* α-cristobalite SiO2(101) with 4.9 single silanols per nm², etch step (*O)2Si(OH)2 + H3PO4(g) → (*O)Si(OH)2(OPO(OH)2) + *OH (H3PO4 breaking the Si-O back bond; once the site has reacted with 1 H2O), 1.63 nm² cell: r²SCAN+rVV10 ZPE correction to E_ads before reaction 0.07 eV, ZPVE correction to ΔE_rxn (product relative to separated reactants) 0.09 eV
* a-InGaZnO (In:Ga:Zn = 1:1:2), H atom (neighbours Zn at 1.80 Å (which has 3 O), In at 1.80 Å (3 O); nearest O at 2.85 and 2.96 Å) at an O vacancy holding two H (charge +2; as one H on metal and a hydroxyl; the missing O was bonded to 1 In, 1 Ga and 2 Zn; nearest metals In at 2.0 Å, Zn at 2.2 Å, Zn at 2.4 Å, Ga at 2.6 Å and Zn at 3.5 Å): r2SCAN (remark: such values missed their lab check, which had only other elements; a learned potential made the glass; includes a lasting rearrangement of the glass) ²H quadrupole coupling C_Q (eQV_zz/h) 0.053 MHz, η (EFG) 0.48
* a-InGaZnO (In:Ga:Zn = 3:1:2), O atom (bonded to 1 In, 1 Ga and 1 Zn; 3.32 Å from the defect) at an O vacancy holding one H (charge +1; as H on metal; the missing O was bonded to 3 In; nearest metals In at 2.0 Å, In at 2.3 Å, In at 2.5 Å, Zn at 3.6 Å and In at 3.7 Å): LAK on r²SCAN geometries (remark: such values missed their lab check; a learned potential made the glass) ¹⁷O C_Q -4.58 MHz
* reaction of PO(OH)2-OPO(OH)2 (phosphosilicate glass model cluster) with liquid water to break the P–O bond, 3 additional explicit water molecules, pure water, direct pathway without an adduct: PBE0-D3(BJ)/SMD//B3LYP-D4 (remark: this method missed its lab check) Gibbs free energy barrier at 25 °C (largest rise from the reactants or any preceding minimum) 107.8 kJ/mol, log10(k_Eyring/s⁻¹) per bond at 25 °C in pure water -6.1
* an O vacancy near the interface of amorphous Al2O3 on amorphous In3GaZn2O8, 4.2 Å into the amorphous Al2O3 from interface 2, at a site bonded to 3 Al, Fermi level at the VBM of amorphous In3GaZn2O8, against O2 molecules: HISS (remark: one site in one model; not converged with the cell's size; an unsure charge correction; a lower structure may be missing; not checked against measurements) formation energy (q = +2) -2.45 eV
* gas-phase ion-pair formation e⁻ + As(tBu) → As⁻ + tBu⁺ + e⁻: CCSD(T)//ωB97X-D3(BJ) (remark: not checked against measurements) thermochemical onset at 0 K 8.10 eV
* gaseous Hf(iBu)(NMe2)3: PBE0-D3(BJ) dipole moment 1.50 D, E_HOMO -6.02 eV, calculated HOMO/LUMO gap, ΔEH-L 5.71 eV, zero-point vibrational correction 955.1 kJ/mol, standard absolute molar entropy, 298 K 650 J/(mol K), harmonic vibrational frequency of the most intense IR band 2968 cm⁻¹
* one W atom on free-standing monolayer h-BN with a six-atom hole (one ring): rev-vdW-DF2 on r²SCAN+rVV10 geometries (remark: the same calculation in r2SCAN+rVV10 missed its lab check) maximum binding energy over all sites, relative to the free atom (positive = bound) 7.04 eV, energy of the most strongly bound site measured from the adatom state on the pristine sheet -6.69 eV